Calculated properties

methylated amorphous SiO2 (a model of SiOCH), with 2.8 Si-CH3 and 1.4 OH per nm², carrying the product of O-H* + RuCpEt(CO)2 → O-RuEt(CO)2* + CpH, reaction RuEt(CO)2* + H2 → RuH(CO)2* + C2H6, 1.45 nm² cell by r2SCAN+rVV10 (remark: one patch of a glass that a learned potential made; the slab may have a lower form) => H–C separation at the saddle point for the bond that forms 2.21 angstrom, Ru–H separation at the saddle point for the bond that forms 1.59 angstrom, transition-state distance of the cleaved H-H bond 1.34 angstrom, Ru–C separation at the saddle point for the bond that breaks 2.12 angstrom, TS imaginary frequency (lower bound) 376 1/cm, ZPE(TS) − ZPE(separated reactants) 0.11 eV